Simulation summary

- Eu2Os3B5(20-1) surface (C2), terminated by half a layer of B over Eu: r²SCAN γ_surf 1.85 J/m²